Computed values

When In2Ga4TeS3Se2 (space group Cm) (+4.5% shear strain between [010] and [001]) is calculated with HSE06+D3, the theoretical E$_g$ (direct) is 1.969 eV, the strain energy is 1.741 meV/atom and the shear stress σ$_s$ is 0.464 GPa.

We ran r2SCAN on TiTaSi$_3$C$_5$ (space group Cm) (+1% uniaxial strain along [001]) and found that its distance from Ta to its farthest first-shell neighbor is 2.081 angstrom and its mean transverse normal strain is -0.213 %.